Simulation summary

Crystal	Symmetry	Case	Functional	Remark	Surface energy [J m⁻²]
GdAl	Pbcm	(130) surface	r2SCAN	-	1.2
Bi2O2Te(112) surface	#139	-	r2SCAN+rVV10	-	0.6
half-Heusler ScPtSb(100) surface	#216	-	r2SCAN+rVV10	-	1.6
Pt2GaGe3(221) surface	#224	-	r2SCAN	-	0.9
Y2PdN(001) surface	#63	-	LDA	-	1.3
Sc3WRu4(10-10) surface	#166	-	r2SCAN	-	2.6
GeNb2Te4(100) surface	#14	-	r2SCAN+rVV10	-	0.2
Pt6Cu2Zn(0001) surface	#162	-	r2SCAN	-	1.1
In8Ge7O24(CO4)	#8	(10-2) face	r2SCAN	may be polar	1.0
TiVCo2SnBi(001) surface	#115	NSP calculation	r2SCAN	may be polar	1.9
YOsIr(10-11) surface	#166	-	r2SCAN	-	2.3
Hf3AsN3(2-1-11) surface	#162	-	r2SCAN	-	1.0